First-principles data

crystal  symmetry  theory  remark  theoretical extension of empty surface states into the gap from the conduction band edge [eV]  theoretical band gap narrowing due to occupied surface states [eV]  theoretical total in-gap energy width of surface states [eV]
Ag2ZnGeTe4  I-4  a search for surface states (r2SCAN+rVV10)  a learned potential puts a cut that couldn't be used 0.11 J/m² lower; a narrow gap among heavy atoms, without spin-orbit coupling  0.00  0.00  0.00
Mg3WN4  Pmn21  a search for surface states (r2SCAN)  may differ on a face or cut of like energy  0.74  0.36  1.10
La2GaN3  C2/c, No. 15  a search for surface states (r2SCAN)  may differ on a face or cut of like energy  0.87  0.21  1.08
TlTeS  P1  a search for surface states (r2SCAN+rVV10)  -  0.00  0.00  0.00
chalcopyrite ZnGeP2  -  a search for surface states (r2SCAN)  may differ on a face or cut of like energy  0.67  0.00  0.67
wurtzite-stannite Cu2HgSiS4  -  a search for surface states (r2SCAN+rVV10)  may differ on a face or cut of like energy  0.00  0.00  0.00
BaS3  P-42_1m, No. 113  a search for surface states (r2SCAN+rVV10)  may differ on a face or cut of like energy  0.00  0.10  0.10
chalcopyrite MgSnP2  -  a search for surface states (r2SCAN)  may differ on a face or cut of like energy  0.44  0.00  0.44
stannite-type Ag2ZnSnS4  -  a search for surface states (r2SCAN+rVV10)  -  0.00  0.00  0.00
BeP2  C2/c, No. 15  a search for surface states (r2SCAN)  may differ on a face or cut of like energy  0.02  0.00  0.02
HgCdSeS  R3m, No. 160  a search for surface states (r2SCAN+rVV10)  may differ on a face or cut of like energy; a narrow gap among heavy atoms, without spin-orbit coupling  0.00  0.00  0.00
Sr2MgWO6  I4/m, No. 87  a search for surface states (r2SCAN)  may differ on a face or cut of like energy  0.00  0.52  0.52